{"compound": "Sn₅Ge₃O₈", "space_group": "No. 99", "system": "P4mm-ordered, unlike-pair fraction 17%", "method": "r2SCAN+rVV10", "total energy minus that of the P4mm configuration in which 50% of pairs are unlike [meV per atom]": 2.262}